First-principles data

BaCaIn2AsP (space group C2/m) by PBEsol -> ΔHf -0.67 eV atom⁻¹